When ZrSiO4 (I41/a) is measured, the density is 5.16 g/cm³ (reidite, scheelite type). r²SCAN predicts that reidite (ZrSiO4) in I41/a has a density of 5.15 g/cm³, an energy above competing phases of 69 meV/atom and a cohesive energy of 6.97 eV/atom.